{"compound": "Ni2Al3", "space_group": "P-3m1", "system": "Ca migration by the vacancy mechanism, on Al's site, paired with a vacancy of Al", "method": "PBEsol on r²SCAN geometries", "remark": "not checked against measurements; the host rearranges differently round the pair and the lone vacancy", "impurity–vacancy binding energy (positive if attractive) [eV]": 2.25}
{"compound": "ScAl", "space_group": "Pm-3m, No. 221", "system": "vacancy-mediated calcium diffusion, Ca substituting for Al together with an Al vacancy as the initial state, whose lowest-energy solute-vacancy complex places Ca on an Sc site", "method": "PBEsol on r²SCAN geometries", "remark": "not checked against measurements; the host rearranges differently round the pair and the lone vacancy", "impurity–vacancy binding energy (positive if attractive) [eV]": 0.33}
{"compound": "titanium carbosilicide", "space_group": "P63/mmc, No. 194", "system": "vacancy-mediated iridium diffusion, substitutional on the Si site, paired with V_Si", "method": "PBEsol on r²SCAN geometries", "remark": "not checked against measurements; the host rearranges differently round the pair and the lone vacancy", "impurity–vacancy binding energy (positive if attractive) [eV]": 0.09}
{"compound": "NbC", "space_group": "Fm-3m", "system": "Os migration by the vacancy mechanism, on Nb's site, paired with a vacancy of Nb", "method": "RPBE on r²SCAN geometries", "remark": "not checked against measurements; the ideal crystal is unstable in this method", "impurity–vacancy binding energy (positive if attractive) [eV]": 0.30}
{"compound": "OsAl", "space_group": "Pm-3m, No. 221", "system": "vacancy-mediated titanium diffusion, substitutional on the Al site, paired with V_Al", "method": "PBEsol on r²SCAN geometries", "remark": "not checked against measurements; in the lowest pair an atom of Os has filled the Al vacancy and left its own site empty", "impurity–vacancy binding energy (positive if attractive) [eV]": -0.03}
{"compound": "copper dialuminide", "space_group": "I4/mcm, No. 140", "system": "vacancy-mediated scandium diffusion, substitutional on the Al site, paired with V_Al", "method": "optB86b-vdW on r²SCAN geometries", "remark": "not checked against measurements", "impurity–vacancy binding energy (positive if attractive) [eV]": 1.09}
{"compound": "zirconium(IV) carbide", "space_group": "Fm-3m, No. 225", "system": "vacancy-mediated titanium diffusion, substitutional on the Zr site, paired with V_Zr", "method": "r2SCAN", "remark": "not checked against measurements", "impurity–vacancy binding energy (positive if attractive) [eV]": 0.65}
{"compound": "MoSi2", "space_group": "I4/mmm", "system": "Cr migration by the vacancy mechanism, on Mo's site, paired with a vacancy of Mo", "method": "RPBE on r²SCAN geometries", "remark": "not checked against measurements; may not be converged with the cell's size", "impurity–vacancy binding energy (positive if attractive) [eV]": 0.03}
{"compound": "zirconium disilicide", "space_group": "Cmcm, No. 63", "system": "vacancy-mediated titanium diffusion, on Zr's site, paired with a Zr vacancy, axes c < a < b", "method": "PBEsol on r²SCAN geometries", "remark": "not checked against measurements", "impurity–vacancy binding energy (positive if attractive) [eV]": 0.16}
{"compound": "Mo3Al", "space_group": "Pm-3n, No. 223", "system": "vacancy-mediated copper diffusion, substitutional on the Mo site, paired with V_Mo", "method": "r2SCAN", "remark": "not checked against measurements", "impurity–vacancy binding energy (positive if attractive) [eV]": 0.73}
{"compound": "tantalum(IV) carbide", "space_group": "Fm-3m, No. 225", "system": "vacancy-mediated lanthanum diffusion, substitutional on the Ta site, paired with V_Ta", "method": "r2SCAN", "remark": "not checked against measurements", "impurity–vacancy binding energy (positive if attractive) [eV]": -0.03}
{"compound": "Ni3Si", "space_group": "Pm-3m", "system": "Co migration by the vacancy mechanism, on Ni's site, paired with a vacancy of Ni", "method": "optB86b-vdW on r²SCAN geometries", "remark": "not checked against measurements", "impurity–vacancy binding energy (positive if attractive) [eV]": 0.03}
{"compound": "niobium diboride", "space_group": "P6/mmm, No. 191", "system": "vacancy-mediated hafnium diffusion, substitutional on the Nb site, paired with V_Nb", "method": "optB86b-vdW on r²SCAN geometries", "remark": "not checked against measurements", "impurity–vacancy binding energy (positive if attractive) [eV]": 0.02}
{"compound": "ruthenium monoaluminide", "space_group": "Pm-3m, No. 221", "system": "vacancy-mediated lanthanum diffusion, La substituting for Ru together with an Ru vacancy as the initial state, whose lowest-energy solute-vacancy complex places La on an Al site", "method": "RPBE on r²SCAN geometries", "remark": "not checked against measurements; the host rearranges differently round the pair and the lone vacancy", "impurity–vacancy binding energy (positive if attractive) [eV]": 0.77}
{"compound": "TaB2", "space_group": "P6/mmm", "system": "K migration by the vacancy mechanism, on Ta's site, paired with a vacancy of Ta", "method": "optB86b-vdW on r²SCAN geometries", "remark": "not checked against measurements", "impurity–vacancy binding energy (positive if attractive) [eV]": -0.01}
{"compound": "niobium disilicide", "space_group": "P6222, No. 180", "system": "vacancy-mediated zinc diffusion, substitutional on the Si site, paired with V_Si", "method": "RPBE on r²SCAN geometries", "remark": "not checked against measurements", "impurity–vacancy binding energy (positive if attractive) [eV]": 0.02}
{"compound": "molybdenum mononitride", "space_group": "Pnma, No. 62", "system": "vacancy-mediated scandium diffusion, replacing molybdenum, paired with a molybdenum vacancy, with b < c < a", "method": "RPBE on r²SCAN geometries", "remark": "not checked against measurements; the perfect host can distort, which makes this less sure; a structure wasn't relaxed in its final electronic state", "impurity–vacancy binding energy (positive if attractive) [eV]": 0.44}
{"compound": "hafnium(IV) carbide", "space_group": "Fm-3m, No. 225", "system": "vacancy-mediated osmium diffusion, substitutional on the C site, paired with V_C", "method": "optB86b-vdW on r²SCAN geometries", "remark": "not checked against measurements", "impurity–vacancy binding energy (positive if attractive) [eV]": 0.59}
{"compound": "titanium diboride", "space_group": "P6/mmm, No. 191", "system": "vacancy-mediated indium diffusion, substitutional on the Ti site, paired with V_Ti", "method": "RPBE on r²SCAN geometries", "remark": "not checked against measurements; may not be converged with the cell's size", "impurity–vacancy binding energy (positive if attractive) [eV]": 0.24}
{"compound": "tantalum(III) nitride", "space_group": "P-62m, No. 189", "system": "vacancy-mediated aluminum diffusion, substitutional on the Ta site, paired with V_Ta", "method": "optB86b-vdW on r²SCAN geometries", "remark": "not checked against measurements; may not be converged with the cell's size", "impurity–vacancy binding energy (positive if attractive) [eV]": -0.36}
{"compound": "W2C", "space_group": "P-31m", "system": "Fe migration by the vacancy mechanism, on W's site, paired with a vacancy of W", "method": "optB86b-vdW on r²SCAN geometries", "remark": "not checked against measurements", "impurity–vacancy binding energy (positive if attractive) [eV]": 0.27}
{"compound": "Ti", "space_group": "P63/mmc", "system": "Ir migration by the vacancy mechanism, on Ti's site, paired with a vacancy of Ti", "method": "optB86b-vdW on r²SCAN geometries", "remark": "not checked against measurements", "impurity–vacancy binding energy (positive if attractive) [eV]": 0.30}
{"compound": "Ru2Al3", "space_group": "I4/mmm", "system": "Nb migration by the vacancy mechanism, on Al's site, paired with a vacancy of Al", "method": "PBEsol on r²SCAN geometries", "remark": "not checked against measurements; a lower, disordered structure isn't counted", "impurity–vacancy binding energy (positive if attractive) [eV]": 0.07}
{"compound": "NiSi2", "space_group": "Fm-3m", "system": "Ga migration by the vacancy mechanism, on Si's site, paired with a vacancy of Si", "method": "r2SCAN", "remark": "not checked against measurements", "impurity–vacancy binding energy (positive if attractive) [eV]": -0.06}
{"compound": "Ti2CN", "space_group": "I41/amd", "system": "Ge migration by the vacancy mechanism, an ordered alloy, on Ti's site, paired with a vacancy of Ti", "method": "RPBE on r²SCAN geometries", "remark": "not checked against measurements", "impurity–vacancy binding energy (positive if attractive) [eV]": 0.28}
{"compound": "RhAl", "space_group": "Pm-3m", "system": "Cd migration by the vacancy mechanism, on Rh's site, paired with a vacancy of Rh", "method": "optB86b-vdW on r²SCAN geometries", "remark": "not checked against measurements; may not be converged with the cell's size", "impurity–vacancy binding energy (positive if attractive) [eV]": 0.22}
{"compound": "RuSi", "space_group": "Pm-3m", "system": "Y migration by the vacancy mechanism, on Ru's site, paired with a vacancy of Ru", "method": "PBEsol on r²SCAN geometries", "remark": "not checked against measurements; may not be converged with the cell's size; the host rearranges differently round the pair and the lone vacancy", "impurity–vacancy binding energy (positive if attractive) [eV]": 0.53}
{"compound": "WSi2", "space_group": "I4/mmm", "system": "V migration by the vacancy mechanism, on W's site, paired with a vacancy of W", "method": "r2SCAN", "remark": "not checked against measurements; may not be converged with the cell's size", "impurity–vacancy binding energy (positive if attractive) [eV]": -0.02}
{"compound": "RuTi", "space_group": "Pm-3m, No. 221", "system": "vacancy-mediated tantalum diffusion, Ta substituting for Ru together with an Ru vacancy as the initial state, whose lowest-energy solute-vacancy complex places Ta on an Ti site", "method": "r2SCAN", "remark": "not checked against measurements; the host rearranges differently round the pair and the lone vacancy", "impurity–vacancy binding energy (positive if attractive) [eV]": -0.08}
{"compound": "tungsten monocarbide", "space_group": "P-6m2, No. 187", "system": "vacancy-mediated gold diffusion, substitutional on the W site, paired with V_W", "method": "PBEsol on r²SCAN geometries", "remark": "not checked against measurements", "impurity–vacancy binding energy (positive if attractive) [eV]": 1.18}
{"compound": "Ti2N", "space_group": "P42/mnm", "system": "Cd migration by the vacancy mechanism, on Ti's site, paired with a vacancy of Ti", "method": "PBEsol on r²SCAN geometries", "remark": "not checked against measurements; the host rearranges differently round the pair and the lone vacancy", "impurity–vacancy binding energy (positive if attractive) [eV]": 1.15}